Calculated properties

## LaZrCu2Sb2 [P-3m1]
HSE06 results
calculated band gap: 0.00 eV

## In3Al2SbTe6 [C2/m]
PBEsol results
density of states within about 0.4 eV of the Fermi level: 0.307 states/eV per atom
highest zone-centre vibration of the computed cell: 225.6 cm⁻¹
energy of mixing from InSbTe2 and InAlTe2 in the R-3m structure: 9.831 meV/atom

## Co2NiGe2 [R3m, #160]
LDA results
volume: 11.4 Å³/atom

## MgTiZnPt [F-43m, #216]
r2SCAN results
volume: 15.5 Å³/atom

## HfRhAu2 [P4/mmm, #123]
PET-OMat-S (machine-learned potential) results
shear modulus (Hill average): 30.96 GPa
Young's modulus (Hill average): 87.71 GPa
elastic constant C11: 223.5 GPa
elastic constant C12: 139.0 GPa
elastic constant C13: 164.9 GPa
elastic constant C33: 195.5 GPa

## K2SiCl6 [Fm-3m, #225]
N12 results
volume: 25.5 Å³/atom

## LiSnSb [P3m1, #156]
HSE06 results
calculated band gap: 0.00 eV

## MgCd2S3 [P3m1], +3.6% biaxial strain in the (0001) plane, other dimensions held
PBEsol results
mean distance to the nearest neighbour: 2.535 Å
shortest distance from Cd to its first shell of neighbours: 2.566 Å
longest distance from Cd to its first shell of neighbours: 2.580 Å

## Pb4SSe2Te [P2/m, #10], biaxially strained by +1.6% in the (001) plane, cell otherwise fixed
r2SCAN results
lowest optical phonon at the zone centre (negative if imaginary): -66.42 cm⁻¹

## ZrHf2SSe5 [P3m1, #156], pressure: 1.5 GPa
TASK results
calculated smallest direct gap: 1.591 eV

## SO3 (sulfuric anhydride) [P21/c, #14], +3% biaxial strain parallel to (010)
r2SCAN+D3(BJ) results
longest distance from O to its first shell of neighbours: 1.631 Å
strain normal to the (010) plane: -0.324 %

## Cu2CdGeSe3S [P1, #1]
PBEsol results
energy of formation: -0.33 eV/atom

## Pb2MgSn3Se6 [C2/m]
PBEsol results
energy of formation: -0.58 eV/atom

## full-Heusler TiFe2Ge [Fm-3m, #225], at the lattice parameters of TiFe2Si
LDA results
lowest optical phonon at the zone centre (negative if imaginary): 289.5 cm⁻¹

## CsAuCdSe2 [Cmme, #67]
r2SCAN results
volume: 31.4 Å³/atom

## MnWB4 [Immm, #71]
LDA results
remark: doubtful
energy of formation: -0.18 eV/atom

## C54 titanium digermanide [Fddd, #70]
HSEsol results
calculated band gap: 0.00 eV
lab value: band gap = 0 eV (metallic, no gap)

## RbZn2BO3Cl2 [R32, #155], pressure: 6 GPa
PBEsol results
remark: without LO-TO splitting
top optical phonon: 1278 cm-1

## Zn4SeTe3 [R3m]
r2SCAN results
hole mass (harmonic mean over directions): 0.244 m_e

## Ta3CuAl2 [Pm]
optB88-vdW results
remark: doubtful: it includes the strain energy of another functional's geometry
energy of formation: -0.02 eV/atom

## ZrTi2Se6 [P-3m1], -3.6% uniaxial strain along [1-100]
r2SCAN+D3(BJ) results
lowest optical phonon at the zone centre (negative if imaginary): 23.56 cm⁻¹

## Zn5SSe4 [R3m, #160], +1.2% biaxial strain parallel to (11-20)
PBEsol results
energy relative to the unstrained cell: 2.425 meV/atom
mean in-plane stress, positive in tension: 1.481 GPa

## Zr2TiSn [P4/mmm, #123]
HSE12s results
calculated band gap: 0.00 eV

## Zn3SSe2 [I-4m2]
PET-OMat-S (machine-learned potential) results
remark: without LO-TO splitting
top optical phonon: 281 cm-1

## Sc3N2 [P-3m1], +1.5% biaxial strain in the (0001) plane
rSCAN results
density of states within about 0.2 eV of the Fermi level: 0.325 states/eV per atom

## CsRbTe [F-43m, #216]
LDA results
remark: without LO-TO splitting
top optical phonon: 91 cm-1

## Ag5Sn [P-62m, #189], -2% biaxial strain parallel to (0001)
PET-OMat-S (machine-learned potential) results
remark: without LO-TO splitting
top optical phonon: 142 cm-1

## Zn4SSeTe2 [P3m1, #156]
SevenNet-l3i5 (machine-learned potential) results
energy of formation: -0.57 eV/atom

## IrIn2 [C2/m], +3% biaxial strain in the (001) plane
HSE06 results
remark: doubtful
energy relative to the unstrained cell: 15.52 meV/atom

## CdZn3GeO6 [R3m], on the lattice of CdZn3SnO6
HSE06 results
calculated smallest direct gap: 1.306 eV

## LiLaCoAl2 [P4/mmm, #123]
SevenNet-l3i5 (machine-learned potential) results
shear modulus (Hill average): 23.80 GPa
Young's modulus (Hill average): 63.73 GPa
elastic constant C11: 172.4 GPa
elastic constant C12: 2.84 GPa
elastic constant C13: 30.56 GPa
elastic constant C33: 122.1 GPa

## Sn3SbO4F3 [R3, #146]
SevenNet-l3i5 (machine-learned potential) results
energy of formation: -1.69 eV/atom